Calculated properties

When Ge_As in NiPt5As (Pmmm) (1 in 4) is calculated with r2SCAN (remark: doubtful: the run may have ended in a false, metastable or unconverged electronic or spin state), the substitutional energy is -0.74 eV.